RPBE on r2SCAN geometries run on midway position of the rigid shift by 1/6[11-2] across (111) in a random face-centred cubic Ag0.917Cu0.083 alloy, without solute segregation (remark: not checked against measurements) finished: generalized stacking fault energy (GSFE) = 79.7 mJ/m²
r2SCAN run on disordered hcp Ti0.5Zr0.5 solid solution sheared by half of 1/3[1-100] across (0001), without solute segregation (remark: not checked against measurements; a lower, probably false magnetic state was set aside) finished: generalized stacking fault energy (GSFE) = 282 mJ/m²
PBEsol on r2SCAN geometries run on body-centered cubic W0.667Ti0.333 random alloy midway through 1/2[1-11] slip on the (110) plane, without solute segregation (remark: not checked against measurements) finished: generalized stacking fault energy (GSFE) = 1245 mJ/m²
r2SCAN run on midway position of the rigid shift by 1/6[11-2] across (111) in a random face-centred cubic Ag0.75Zn0.25 alloy, without solute segregation (remark: not checked against measurements) finished: generalized stacking fault energy (GSFE) = 80.0 mJ/m²
r2SCAN run on midway position of the rigid shift by 1/6[11-2] across (111) in a random face-centred cubic Ir0.75Pt0.25 alloy, without solute segregation (remark: not checked against measurements) finished: generalized stacking fault energy (GSFE) = 542 mJ/m²
RPBE on r2SCAN geometries run on the midpoint of the slip by 1/6[11-2] on (111) in a random fcc Au0.75Pd0.25 alloy, without segregation (remark: not checked against measurements) finished: generalized stacking fault energy (GSFE) = 108 mJ/m²
PBEsol on r2SCAN geometries run on body-centered cubic W0.75Ta0.25 random alloy midway through 1/2[1-11] slip on the (110) plane, without solute segregation (remark: not checked against measurements) finished: generalized stacking fault energy (GSFE) = 1805 mJ/m²
r2SCAN run on midway position of the rigid shift by 1/6[11-2] across (111) in a random face-centred cubic Ag0.917In0.083 alloy, without solute segregation (remark: not checked against measurements) finished: generalized stacking fault energy (GSFE) = 90.2 mJ/m²
PBEsol on r2SCAN geometries run on the midpoint of the slip by 1/2[1-11] on (110) in a random bcc W0.917Re0.083 alloy, without segregation (remark: not checked against measurements) finished: generalized stacking fault energy (GSFE) = 1660 mJ/m²
RPBE on r2SCAN geometries run on midway position of the rigid shift by 1/6[11-2] across (111) in a random face-centred cubic Ir0.5Rh0.5 alloy, without solute segregation (remark: not checked against measurements) finished: generalized stacking fault energy (GSFE) = 533 mJ/m²